Calculated properties

TASK predicts that an O vacancy with added 2 H near the interface of orthorhombic Hf0.5Zr0.5O2(100) on amorphous SiO2 (0.3 Å deep in the o-phase Hf0.5Zr0.5O2, relative to interface 1) (remark: one site in one model; the passivant doesn't stay bonded at the defect; the same calculation in HSE06 missed its lab check) has a Fermi energy, from the orthorhombic Hf0.5Zr0.5O2 VBM, at which charge states +4 and +2 are equally stable of 2.03 eV.